Simulation summary

Si(100)-(2×1):Cl with Cl–Si–Si–Cl dimers, surface Si atom (bonded to 3 Si, and to O of the adsorbate; 1.9 Å below the adsorbate-free surface's top heavy atom; one of 2 alike) beside reacted Hf(OMe)4 (turned into C4H12Cl2HfO4 (with Cl2 from the slab, on Si)), coverage 0.85 per nm²
functional: r2SCAN on r2SCAN+rVV10 geometries
remark: other products may be lower
Bader charge of Si (ground state): 0.78 e
Bader charge of Si (with the core hole, counting its charge): -0.27 e